{"compound": "VTiSe3Te", "space_group": "Cm", "method": "OFR2", "spin polarization around the Fermi energy [%]": 63.77, "highest spin moment of any atom [μB]": 1.367}
{"compound": "CaMn2As2", "space_group": "P4/nmm", "method": "r2SCAN", "remark": "not the ground state", "spin polarization around the Fermi energy [%]": -48.41, "highest spin moment of any atom [μB]": 4.163}